1. CaZnMn(AsO₄)₂(OH)·H₂O in P1: r2SCAN+U zinc 3d occupation number per atom 9.9, occupied Zn 3d band center relative to the valence band maximum -4.26 eV, manganese 3d occupation number per atom 4.9, occupied Mn 3d band center relative to the valence band maximum -3.59 eV, hydrogen 1s occupation number per atom 0.3, occupied H 1s band center relative to the valence band maximum -7.66 eV
2. GaMn₆ScSn₅ in P6̄m2: r²SCAN scandium 3d occupation number per atom 1.9, normalized first moment of the occupied Sc 3d projected density of states about EF -1.80 eV, manganese 3d occupation number per atom 5.7, normalized first moment of the occupied Mn 3d projected density of states about EF -2.74 eV, gallium 4s occupation number per atom 1.3, normalized first moment of the occupied Ga 4s projected density of states about EF -6.76 eV
3. CeGePt in Pmmn: r²SCAN cerium 5d occupation number per atom 2.2, normalized first moment of the occupied Ce 5d projected density of states about EF -2.94 eV, cerium 4f occupation number per atom 1.2, normalized first moment of the occupied Ce 4f projected density of states about EF -0.40 eV, platinum 5d occupation number per atom 8.9, normalized first moment of the occupied Pt 5d projected density of states about EF -3.57 eV
4. NaBi2NbO6 in P21/c: r²SCAN bismuth 6s occupation number per atom 1.8, occupied Bi 6s band center relative to the valence band maximum -8.08 eV, bismuth 6p occupation number per atom 1.3, occupied Bi 6p band center relative to the valence band maximum -3.83 eV, niobium 4d occupation number per atom 2.5, occupied Nb 4d band center relative to the valence band maximum -4.04 eV
5. CdGeK₂Te₄ in I4̄2m: r2SCAN+rVV10 potassium 3p occupation number per atom 6.0, occupied K 3p band center relative to the valence band maximum -13.75 eV, cadmium 4d occupation number per atom 10, occupied Cd 4d band center relative to the valence band maximum -8.10 eV, germanium 4s occupation number per atom 1.4, occupied Ge 4s band center relative to the valence band maximum -8.79 eV
6. C16H16BFeP in P-1: r2SCAN+rVV10 iron 3d occupation number per atom 6.7, occupied Fe 3d band center relative to the valence band maximum -0.76 eV, boron 2p occupation number per atom 2.8, occupied B 2p band center relative to the valence band maximum -2.78 eV, carbon 2p occupation number per atom 3.1, occupied C 2p band center relative to the valence band maximum -5.64 eV
7. GaNi₂Sc₂ in C2/c: r²SCAN scandium 3d occupation number per atom 1.8, normalized first moment of the occupied Sc 3d projected density of states about EF -2.04 eV, nickel 3d occupation number per atom 8.9, normalized first moment of the occupied Ni 3d projected density of states about EF -2.19 eV, gallium 4s occupation number per atom 1.3, normalized first moment of the occupied Ga 4s projected density of states about EF -7.10 eV
8. Cr₂O₁₂P₃ in R3̄c: r2SCAN+U chromium 3d occupation number per atom 3.9, normalized first moment of the occupied Cr 3d projected density of states about EF -3.60 eV, phosphorus 3p occupation number per atom 1.0, normalized first moment of the occupied P 3p projected density of states about EF -5.54 eV, oxygen 2p occupation number per atom 4.9, normalized first moment of the occupied O 2p projected density of states about EF -3.41 eV